Calculated properties

Q: What does DFT-r2SCAN give for a neutral O self-interstitial (O(i)) in ferroelectric LiNbO3 (R3c) (40-atom supercell, elemental reference states)?
A: The defect formation enthalpy ΔH_f is 1.78 eV.

Task: estimate the r2SCAN+D4 result for Au substituting for Zn in NaZnSb (P4/nmm) (1 in 8).
Answer: DOS within ~0.4 eV of E_F 0.162 states/eV per atom

Q: What does DFT-PBEsol give for the (11-20) face of WSiC2 (P3m1) (7.7 Å thick film)?
A: The CBM depth below vacuum is 4.76 eV.

Task: estimate the DFT-PBE result for the (0001) face of rhombohedral Bi (3.8 Å thick film).
Answer: CBM depth below vacuum 4.18 eV

Task: estimate the HSE06@PBE result for Ba2SrWO6 (R-3).
Answer: calculated largest spacing between adjacent energy levels near the Fermi level 4.795 eV and calculated ε(lowest unoccupied) − ε(highest occupied) 4.795 eV

Q: What does DFT-PBEsol give for the (110) surface of 3C-SiC (F-43m) (9.2 Å film, hydrogen-capped)?
A: The CBM depth below vacuum is 3.19 eV.

Q: What does r2SCAN+rVV10 give for a neutral interstitial H atom (H(i)) in CuCrS2 (R3m) (simulation box of 28 atoms)?
A: The total spin magnetic moment of the cell is 22 Bohr magnetons and the maximum local spin moment is 2.775 Bohr magnetons.

Task: estimate the DFT-PBEsol result for a neutral Ti-site vacancy (VTi) in TiTaAl6 (Cmmm) (32-atom supercell, elemental reference states).
Answer: defect formation enthalpy ΔH_f 2.32 eV

Q: What does DFT-r2SCAN give for SnGeHfSiO8 (Imm2)?
A: The mean atomic volume is 10.4 Å3/atom.

Task: estimate the PBE+D3(BJ) result for an atomically thin sheet of CuI (P3m1) (4 monolayers).
Answer: cleavage energy 0.34 J/m2

Task: estimate the r2SCAN+SOC result for Co2NiSi6 (P-3m1).
Answer: DOS within ~0.4 eV of E_F 0.219 states/eV per atom

Task: estimate the EAM (force field) result for the (111) face of L12 FeNi3 (8.1 Å thick film).
Answer: surface energy per unit area 1.74 J/m2

Task: estimate the revPBE result for a (111) film of In (about 9 Å thick) (remark: doubtful).
Answer: density of states at the Fermi level 0.293 states/eV per atom

Q: What does DFT (LDA) give for a neutral Se antisite on the Te site (SeTe) (next to 3 Cd and 1 Zn) in Cd5ZnSe3Te3 (Cm) (36-atom supercell, elemental reference states)?
A: The defect formation enthalpy ΔH_f is -0.39 eV.

Task: estimate the DFT-PBEsol result for the (001) surface of rock-salt LuBi (Fm-3m) (6.1 Å film).
Answer: E_vac − E_F 4.13 eV

Task: estimate the PET-MAD-S 1.6 (machine-learned potential) result for Ru2RhPt (Pmm2).
Answer: K_0 285 GPa

Q: What does DFT-r2SCAN give for a sheet of CdCl2 (R-3m) (1 layer)?
A: The CBM depth below vacuum is 3.79 eV.

Q: What does rSCAN give for SnGe3O8 (Immm)?
A: The calculated largest spacing between adjacent energy levels near the Fermi level is 1.821 eV and the calculated ε(lowest unoccupied) − ε(highest occupied) is 1.821 eV.

Q: What does DFT-PBEsol give for hcp Co?
A: The net magnetization is 1.58 μB per atom.
As measured, Co (P63/mmc) has a saturation moment per atom of 1.72 μB (extrapolated to 0 K).

Task: estimate the DFT-PBE result for a neutral B antisite on the C site (BC) in B2CSe (R3m) (28-atom supercell, elemental reference states).
Answer: defect formation enthalpy ΔH_f 1.11 eV

Task: estimate the DFT (LDA) result for a Re substitutional on Mo (ReMo) in WMoS3Se (P3m1) (1 of 4 replaced) (remark: doubtful: it includes the strain energy of another functional's geometry).
Answer: substitutional energy 2.02 eV

Q: What does DFT-PBEsol give for the (010) face of Ga2Al3NP4 (Cm) (5.6 Å thick film)?
A: The average nearest-neighbor distance ⟨d_NN⟩ is 2.150 Å, the film thickness (nucleus to nucleus) is 4.330 Å and the min. internuclear distance is 1.819 Å.

Q: What does PBE+D3(BJ) give for the (001) surface of alpha-cristobalite SiO2 (P41212) (8.8 Å film)?
A: The CBM depth below vacuum is 4.50 eV.
When SiO2 (amorphous) is measured, the electron affinity is 0.9 eV (300 K, approximate).

Q: What does DFT-PBEsol give for a neutral N-site vacancy (VN) (site 4 of 6) in Sc3InAl2N6 (P3m1) (simulation box of 48 atoms)?
A: The calculated largest spacing between adjacent energy levels near the Fermi level is 0.370 eV and the calculated ε(lowest unoccupied) − ε(highest occupied) is 0.000 eV.

Task: estimate the DFT-PBE result for an As substitutional on Se (AsSe) in WTaS3Se (P3m1) (1 of 4 replaced) (remark: doubtful).
Answer: DOS within ~0.4 eV of E_F 0.493 states/eV per atom

Q: What does DFT-r2SCAN give for a neutral In-site vacancy (VIn) in ScInN2 (Pmmn) (simulation box of 32 atoms) (remark: doubtful: the moment doesn't fit the electron count, so bands are partly filled on this k-mesh)?
A: The total spin magnetic moment of the cell is 2.652 Bohr magnetons and the maximum local spin moment is 0.236 Bohr magnetons.

Task: estimate the PET-OMAD-S (machine-learned potential) result for AlB2-type CaGa2.
Answer: mean atomic volume 21.4 Å3/atom

Q: What does revPBE give for the (11-20) face of InAlPAs (R3m) (8.2 Å thick film)?
A: The CBM depth below vacuum is 3.83 eV.

Q: What does DFT-PBE give for the (100) face of In3Al2As2Sb3 (Imm2) (8.9 Å thick film)?
A: The ionisation energy is 4.73 eV.

Q: What does DFT-PBEsol give for the (11-20) face of TlBiS2 (R-3m) (4.1 Å thick film)?
A: The CBM depth below vacuum is 3.14 eV.

Q: What does DFT-PBE give for the (0001) surface of Mg3Sn (P63/mmc) (10.4 Å film)?
A: The calculated bandgap is 0.00 eV.

Task: estimate the MEAM (force field) result for Si3C (P-4m2) (remark: doubtful: the cell and its end members may not have kept one structure).
Answer: ΔH_mix from the Fd-3m end members C and Si 175.9 meV atom⁻¹